alpha-aluminum oxide [R-3c], Tc incorporated on the Al sublattice, charge -1, spin 1/2, about C3 symmetry, nucleus: Al with 6 O at 1.84 to 2.02 Å, 2.76 Å from the atom with the most spin, mean of 3 alike by DD-PBE0 on HSE06 geometries → aluminum-27 nuclear quadrupole coupling eQV_zz/h -1.48 MHz, ∫(ρ↑ − ρ↓) dV over the atom's Voronoi cell 0.001 electrons
AlN (aluminum nitride), complex formed by Sc incorporated on the Al sublattice and Hf incorporated on the Al sublattice, charge 0, spin 1/2, about C1 symmetry, nucleus: Al with 4 N at 1.86 to 1.92 Å, 3.05 Å from the atom with the most spin by HSE06 → aluminum-27 nuclear quadrupole coupling eQV_zz/h 3.30 MHz, nuclear quadrupole coupling asymmetry η 0.65, ∫(ρ↑ − ρ↓) dV over the atom's Voronoi cell 0.087 electrons, atomic p spin population ρp (PAW sphere) 0.008 electrons, d-orbital spin population in the atom's PAW sphere 0.010 electrons